First-principles data

At the RPBE on PBEsol geometries level, N interstitial at the 1/2⟨111⟩ screw dislocation in Mo [Im-3m] (slip vector 1/2⟨111⟩, line sense along ⟨111⟩, one defect per 8.1 Å of dislocation length) (remark: the same calculation in r2SCAN missed its lab check in other metals) shows a dislocation binding energy E_b (E_b > 0 means attraction) of 1.34 eV. According to r2SCAN meta-GGA, Ga-site Mn at the 30° P-core Shockley partial in GaP [F-43m] (Burgers vector 1/6⟨112⟩, line along ⟨110⟩, glide plane (111), core structure: glide set, with its core atoms paired along the line, one defect per 15.4 Å of line) (remark: this method missed its lab check in Si; includes the potential of a charged line, which depends on the cell) has a dislocation binding energy for a Fermi level 0.29 eV above the valence band maximum, positive if attractive of 0.74 eV and a dislocation binding energy for a Fermi level 1 eV above the valence band maximum, positive if attractive of 0.61 eV. At the r2SCAN meta-GGA level, the V_C defect at the basal 90° Shockley partial dislocation with C core in SiC [P6_3mc] (4H polytype, Burgers vector 1/3⟨1-100⟩, line along ⟨11-20⟩, glide plane (0001), core structure: glide set, with the double-period reconstruction, one defect per 12.3 Å of line) (remark: this method missed its lab check in Si) shows a dislocation binding energy for a Fermi level 0.48 eV above the valence band maximum, positive if attractive of 1.98 eV and a dislocation binding energy for a Fermi level 2.4 eV above the valence band maximum, positive if attractive of 4.16 eV. According to r2SCAN on PBEsol geometries, H interstitial at the (1/2)⟨110⟩ dislocation of 60° character in Rh [Fm-3m] (b = 1/2⟨110⟩, line direction ⟨110⟩, slip plane (111), defect spacing of 8.0 Å along the line) (remark: this method missed its lab check in other metals) has a dislocation binding energy E_b (E_b > 0 means attraction) of 0.24 eV.